DFT results

compound & space group & system & theory & remark & net magnetic moment [μB per atom] & measured \\
\hline
Ce-Ni-Zn compound CeNiZn & P$\bar{6}$2m & (10$\bar{1}$0)-oriented surface, film thickness 5.9 Å & PBEsol & - & 0.26 & - \\
MnB4 & Pnnm & (010) surface, 10.7 Å film & mBEEF & doubtful & 0.21 & - \\
GdAl$_{2}$Si$_{2}$ (gadolinium aluminum silicide) & P$\bar{3}$m1 & (11$\bar{2}$0)-oriented surface, film thickness 8.3 Å & r2SCAN+SOC & - & 1.55 & - \\
Ti$_{2}$IrO$_{5}$ (titanium iridium oxide) & C2/m & (001)-oriented surface, film thickness 9.7 Å & HSE06 & - & 0.12 & - \\
Cl$_{2}$FHKV & Pmmm & - & N12 & - & 0.33 & - \\
Ge$_{2}$SiTa$_{3}$V$_{3}$ & P$\bar{6}$2m & - & r2SCAN & - & 0.42 & - \\
Ba2Mn2AlIn5 & I4/mmm & - & PBEsol+SOC & not the ground state & 0.29 & - \\
Sc-Ru-Co compound Sc$_{6}$RuCo & I4/mmm & (100)-oriented surface, film thickness 4.4 Å & PBEsol & - & 0.00 & - \\
LiPrGe & P-62m & (10-10) surface, 6.2 Å film & PBEsol & - & 0.67 & - \\
LiCrBr$_{4}$ (lithium chromium bromide) & P2/m & atomically thin sheet, 2-layer-thick film & r2SCAN+rVV10 & - & 0.50 & - \\
Ti2Co6B & Fm-3m & (111) surface, 12.5 Å film & r2SCAN & doubtful & 0.40 & - \\
L12 FeNi$_{3}$ & - & - & LDA & - & 1.15 & saturation moment per atom 1.2 μB (Cu3Au type, 0 K, ordered state) \\